Computed values

1. AlBNP (P-6m2): PET-MAD-S 1.6+D3(BJ) (machine-learned potential) bulk modulus 82 GPa
2. LaPdFeGe2 (F222), (001) in-plane biaxial strain of -1.6%: PBEsol volume 18 Å³ per atom
3. GeSi6C (Pm), (010) in-plane biaxial strain of +2%: PET-OMat-S (machine-learned potential) energy relative to the unstrained cell 9.378 meV/atom, mean in-plane stress, positive in tension 4.084 GPa
4. YPtBi (F-43m): MACE-MPA-0+D3(BJ) (machine-learned potential) (remark: without LO-TO splitting) top optical phonon 157 cm⁻¹
5. CuAu-ordered GaAlAs2 (P-4m2), ε_biax = +2% in the (001) plane, all other strains zero: GW (G₀W₀@PBE) calculated smallest direct gap 1.210 eV
6. B2NP (P-6m2), at p = 3 GPa: rev-vdW-DF2 volume 12 Å³ per atom
7. Pt2Si3C3Sn2 (P3m1), (11-20) in-plane biaxial strain of -2.4%: optB86b-vdW density of states within about 0.2 eV of the Fermi level 0.233 states/eV per atom
8. MgCuPCl (Pmm2), at p = 1.5 GPa: PBE lattice constant a 3.431 Å, lattice constant b 4.202 Å, lattice constant c 6.037 Å, density 2.943 g/cm³, mean distance to the nearest neighbour 2.323 Å, shortest distance from Mg to its first shell of neighbours 2.436 Å
9. Ba2ZrTiO6 (P4/mmm), -1.5% biaxial strain in the (001) plane: PBE lattice constant a 5.733 Å, lattice constant c 4.191 Å, density 6.144 g/cm³, mean distance to the nearest neighbour 2.185 Å, shortest distance from Zr to its first shell of neighbours 2.087 Å, longest distance from Zr to its first shell of neighbours 2.096 Å
10. TiNi3Al8 (C222): PET-OMat-S (machine-learned potential) lowest optical phonon at the zone centre (negative if imaginary) -43.86 cm⁻¹
11. SnSi4Ge5 (I-4m2), ε_biax = +3% in the (001) plane, all other strains zero: GFN1-xTB (tight binding) (remark: doubtful: the gap is so narrow that the bands may be inverted) mean electron mass 0.20 electron masses
12. Ba2YZn4O8 (Cmmm): r2SCAN (remark: doubtful: the average over energy may be far from the value at the Fermi level itself, and can even change the other way) density of states within about 0.4 eV of the Fermi level 0.206 states/eV per atom
13. fcc LaH3, uniaxial strain ∥ [110]: +0.5%: revPBE energy relative to the unstrained cell 0.051 meV/atom, uniaxial stress, positive in tension 0.337 GPa
14. Zr4Mo2BN (P-3m1): RPBE (remark: doubtful: it includes the strain energy of another functional's geometry) energy of formation -0.3 eV per atom
15. MgZn2O3 (Cmc21), -1.5% biaxial strain in the (001) plane: PBE volume 12 Å³ per atom
16. HfZr3O8 (Amm2), (001) in-plane biaxial strain of -0.5%: PBE mean electron mass 0.87 electron masses
17. Cu5AuSn2 (Amm2), (010) in-plane biaxial strain of +1%: r2SCAN volume 15 Å³ per atom
18. Sc2NbVAl4Sb4 (C222): PBEsol calculated band gap 0.0 eV
19. NaLiB2Br8 (Amm2): PBEsol (remark: doubtful) mean electron mass 0.46 electron masses
20. MgH2O2, 2D form: r2SCAN mean electron mass 0.77 electron masses
21. W2SSe3 (P3m1): PBE+D3(BJ) mean electron mass 0.47 electron masses
22. CdP2 (Pna21): PBE+D3(BJ) hole mass (harmonic mean over directions) 0.549 m_e
23. WRu (Cmmm), in the unit cell of WMo: LDA lowest optical phonon at the zone centre (negative if imaginary) -96.17 cm⁻¹
24. BaB2ZrO6 (R-3), ε_biax = -3% in the (0001) plane, all other strains zero: PBEsol (remark: doubtful) mean electron mass 1.96 electron masses